DFT results

According to r²SCAN+DMFT at 600 K with a fixed double counting, tau-MnAl [P4/mmm] (double counting: fixed, kelvin: 600, wavelength: 633) has an energy gap of the paramagnetic phase in the DMFT optical-response calculation of 0.0 eV and a 633 nm optical reflectivity within DMFT of 52 %.